Computed values

Crystal; Space group; Theory; low-frequency dielectric constant
tetragonal ordered Mg0.5Cd0.5Se; #115; r²SCAN+rVV10; 8.0
monoclinic Li4V7O12; #12; r²SCAN+U, with HSE06's ε∞; 14.2
triclinic Li2NiW2O8; #2; r²SCAN+U, with HSE06's ε∞; 13.2
tetragonal SnMoO4; #109; HSEsol; 19.0
orthorhombic SrZn2O3; #71; r2SCAN; 21.4
rhombohedral YCu3Se3; #148; HSE06; 15.0
HgGe(PO4)2; C2/m; HSE06; 7.1
defect chalcopyrite ZnAl2Te4; -; r²SCANh; 9.3